- KCu4S3 in P4/mmm, tetragonal: GGA-PBEsol (remark: without LO-TO splitting) top zone-centre optical mode 297 cm^-1
- LuGeNO2 in Imma, orthorhombic, lattice parameters set to LaGeNO2 values: MACE-MPA-0+D3(BJ) (machine-learned potential) (remark: without LO-TO splitting) top zone-centre optical mode 598 cm^-1
- Y2Mn2CoNiGe4 in C222, orthorhombic: MACE-MPA-0 (machine-learned potential) (remark: without LO-TO splitting) top zone-centre optical mode 252 cm^-1
- Zn4SeS2Te in Cm, monoclinic, +3.6% [100] uniaxial strain: GGA-PBEsol (remark: without LO-TO splitting) top zone-centre optical mode 288 cm^-1
- WCuIrRh in I-4m2, tetragonal: PET-OMat-S (machine-learned potential) (remark: without LO-TO splitting) top zone-centre optical mode 216 cm^-1
- Cu2TiAs2 in P-3m1, trigonal, lattice parameters set to Cu2HfAs2 values: HSE (remark: without LO-TO splitting) top zone-centre optical mode 197 cm^-1
- Sc2N in P6_3mc, hexagonal, +3.6% biaxial strain parallel to (11-20), zero out-of-plane strain: PET-MAD-S 1.6 (machine-learned potential) (remark: without LO-TO splitting) top zone-centre optical mode 430 cm^-1
- VW2C2 in Immm, orthorhombic: r²SCAN (remark: without LO-TO splitting) top zone-centre optical mode 700 cm^-1